Simulation summary

GGA-PBE predicts that Li4SO in P4/mmm has a static dielectric constant of 13.4.
MACE-MPA-0 (machine-learned potential) predicts that a neutral N-site vacancy in molybdenum mononitride (MoN) in P63/mmc (32-atom cell, N-rich) has a ΔEf of 1.49 eV.